Simulation summary

## a shorted capacitor of polar (Pca21) Hf0.5Zr0.5O2 (001) between Mo(110) electrodes, 8 cation planes thick, ordered alloy, bcc Mo strained to fit the film, abrupt single-domain model, polarization counted from cubic fluorite, with 1/2 O added and 1/2 H added for each outermost cation at its top interface, polarized toward the top interface
TASK on r²SCAN+rVV10 geometries results
remark: not checked against measurements
shift of the top interface's electron barrier from the stoichiometric interface's: 0.08 eV

## short-circuited Ru(0001)/Hf0.5Zr0.5O2(111)/Ru(0001) capacitor with a polar Pca2_1 film, single-domain ordered-alloy slab with 6 cation planes, hexagonal close-packed ruthenium strained to match it, abrupt contacts, P = 0 for cubic fluorite, hydrogen excess of 1/2 per outermost cation at the top contact, P directed away from it
PBEsol on r²SCAN+rVV10 geometries results
remark: not checked against measurements
shift of the top interface's electron barrier from the stoichiometric interface's: 0.04 eV

## short-circuited W(110)/Hf0.5Zr0.5O2(001)/W(110) capacitor with a polar Pca2_1 film, 8 cation layers thick, ordered alloy, bcc W strained to match the film, abrupt interfaces, single domain, polarization relative to cubic fluorite, 1/6 extra O per outermost cation at the top interface, P pointing away from that interface
RPBE on r²SCAN+rVV10 geometries results
remark: not checked against measurements
shift of the top interface's electron barrier from the stoichiometric interface's: -0.02 eV

## short-circuited TiN(111)/Pca2_1-Hf0.5Zr0.5O2(001)/TiN(111) heterostructure with each electrode terminated by its Ti plane, ordered-alloy film of 8 cation layers, rocksalt TiN strained to the film lattice, monodomain with sharp interfaces, P relative to cubic fluorite, 1/6 O added per outermost cation at the top interface, P directed toward the top electrode
PBEsol on r²SCAN+rVV10 geometries results
remark: not checked against measurements; sensitive to spin; the reference film became distorted at an interface
shift of the top interface's electron barrier from the stoichiometric interface's: 0.30 eV

## shorted thin-film capacitor of wurtzite-structured Al0.67Sc0.33N(0001) with Ti-terminated TiN(111) as top and bottom electrodes, 8 cation planes thick, ordered alloy with zigzag chains of the rarer cation, rock-salt TiN strained to fit the film, abrupt single-domain model, with 1/3 N removed for each outermost cation at its top interface, polarized away from the top interface
PBEsol on r²SCAN+rVV10 geometries results
remark: not checked against measurements; the electrode is strained by up to 5.6%; a band edge may be pinned at the Fermi level
shift of the top interface's electron barrier from the stoichiometric interface's: -0.29 eV

## a shorted capacitor of tetragonal (P4mm) BaTiO3 (001) between SrO-ended SrRuO3(001) electrodes, 17 cation planes thick, ending in TiO2, cubic perovskite SrRuO3 strained to fit the film, abrupt single-domain model, with Al in place of all the outermost cations at its top interface, polarized toward the top interface
RPBE on r²SCAN+rVV10 geometries results
remark: not checked against measurements; sensitive to spin
shift of the top interface's electron barrier from the stoichiometric interface's: 0.81 eV

## short-circuited Pt(111)/wurtzite Al0.67Sc0.33N(0001)/Pt(111) capacitor, 8 cation planes thick, ordered alloy with zigzag chains of the rarer cation, fcc Pt strained to fit the film, single domain, with 1 N added for each outermost cation at its top interface, polarized away from the top interface
PBEsol on r²SCAN+rVV10 geometries results
remark: not checked against measurements; an interface reacted
shift of the top interface's electron barrier from the stoichiometric interface's: 0.33 eV